Task: estimate the HSE result for 1T-ZrS2 (P-3m1).
Answer: theoretical E_g 1.75 eV
When it is measured, the band gap is 1.68 eV (n-type).

Q: What does r2SCAN+U give for Ho2CoPa4O14 (holmium cobalt protactinium oxide) (P4_2/mnm)?
A: The calculated density is 8.24 g/cm3 and the E_compound − E_competing phases is 114 meV per atom.

Q: What does r²SCAN give for BaIr6P2 (barium iridium phosphide) (P4/mmm)?
A: The net magnetic moment μ is 0.00 μB per atom.

Task: estimate the r2SCAN+rVV10 result for LiNbO3-type lead nickelate.
Answer: net magnetic moment μ 0.00 μB per atom

Q: What does r2SCAN+U give for LiCoMnO4 (lithium cobalt manganese oxide) (P4_122)?
A: The calculated density is 4.73 g/cm3 and the E_compound − E_competing phases is -35 meV per atom.

Task: estimate the r²SCAN result for CaAl2Se4 (calcium aluminum selenide) (Fd-3m).
Answer: shear modulus of elasticity 14 GPa and Young's modulus 38 GPa

Task: estimate the GGA-PBE result for C15 LaMg2 (Fd-3m).
Answer: calculated density 3.67 g/cm3, E_compound − E_competing phases 3 meV per atom, E_coh per atom 2.54 eV per atom and DOS at E_F 0.92 per eV per atom
Experimentally, it has a density of 3.677 g/cm³.

Task: estimate the HSE result for Ag2HgS2 (silver mercury sulfide) (Pnnm).
Answer: theoretical E_g 1.42 eV

Task: estimate the r²SCAN result for LuCuW2O8 (lutetium copper tungsten oxide) (P-1).
Answer: theoretical E_g 1.27 eV

Task: estimate the r²SCAN result for KCrO2 (potassium chromite) (I-42d).
Answer: net magnetic moment μ 0.75 μB per atom

Task: estimate the r²SCAN result for intermetallic MgNiGa2 (Fm-3m).
Answer: calculated density 6.40 g/cm3, E_compound − E_competing phases 247 meV per atom, E_coh per atom 3.10 eV per atom and DOS at E_F 0.37 per eV per atom

Q: What does QSGW give for RbHSO4 (rubidium bisulfate) (P1)?
A: The theoretical E_g is 10.83 eV.

Task: estimate the r2SCAN+rVV10 result for Ni6GeBi3S4 (Cm).
Answer: net magnetic moment μ 0.00 μB per atom

Q: What does r2SCAN+rVV10 give for SBr2 (sulfur dibromide) (I-42d)?
A: The calculated density is 3.54 g/cm3 and the E_coh per atom is 1.94 eV per atom.

Task: estimate the GGA-PBE result for AgBaGdTe3 (Cmcm).
Answer: formation energy -1.29 eV per atom

Task: estimate the r²SCAN result for NaTiSi2O6 pyroxene (C2/c).
Answer: formation energy -2.96 eV per atom

Q: What does r²SCAN give for Hf2ZrBeN (hafnium zirconium beryllium nitride) (Cmcm)?
A: The formation energy is -0.91 eV per atom.

Task: estimate the r²SCAN result for VO2 (Pbcn).
Answer: largest atomic magnetic moment 0.85 Bohr magnetons, μ_0M_s 0.40 T, modulus of the electron spin polarization P(E_F) 100 % and E(lowest non-FM order) − E(FM) 24 meV per magnetic atom

Task: estimate the r²SCAN result for Sr2Fe(CN)2 (Amm2).
Answer: net magnetic moment μ 0.00 μB per atom

Task: estimate the r²SCAN result for IrSi3P3 (Cmc2_1).
Answer: volume per atom 16.8 Å³/atom

Q: What does HSE give for K3AuO2 (potassium gold oxide) (Pnnm)?
A: The formation energy is -0.99 eV per atom.

Q: What does r²SCAN give for KNbWO6 (potassium niobium tungsten oxide) (Ima2)?
A: The theoretical E_g^dir is 3.68 eV.

Task: estimate the HSE result for Ca3BN3 (P4/mmm).
Answer: theoretical E_g 1.33 eV

Task: estimate the r²SCAN result for interstitial O in WNiIr (P21/m).
Answer: O binding energy (one added atom) -0.37 eV, change in cell volume induced by one extra oxygen atom 9.8 Å³ and net cell magnetic moment change ΔM for one added O atom 0.00 Bohr magnetons